First-principles data

[AM05] tetragonal BaCoRhAs2 in I-4m2, No. 119: computed energy gap = 0.00 eV
[HSE06] tetragonal Au3GaTe4 in I-42m, No. 121: computed energy gap = 0.00 eV
[r²SCAN] tetragonal americium oxychloride in P4/nmm, No. 129 (remark: doubtful): computed energy gap = 0.00 eV
[TPSS] monoclinic Al2SeSBrCl in Pm, No. 6, superlattice with a 2 + 2 repeat: computed energy gap = 2.57 eV
[r²SCAN] OsRuAl4 in P21/c, 2 + 2 superlattice: computed energy gap = 0.00 eV
[HSE06] Pb3SnS2Te2 in Cm: computed energy gap = 1.00 eV
[OFR2] trigonal Ni2Cu in P-3m1, No. 164: computed energy gap = 0.00 eV
[MN12-SX] tetragonal Y3PSbAs in P4/mmm, No. 123, superlattice with a 1 + 1 repeat: computed energy gap = 0.00 eV
[PBEsol] monoclinic LuScMn2Ru2Si2Ge2 in P2, No. 3, superlattice with a 2 + 2 repeat: computed energy gap = 0.00 eV
[HSE06] SnPbO2 in Pm, 3 + 3 superlattice: computed energy gap = 2.32 eV
[HSE06] CaLaTe2 in P4/mmm: computed energy gap = 0.00 eV
[AM05] SrPbBr in R-3m: computed energy gap = 0.00 eV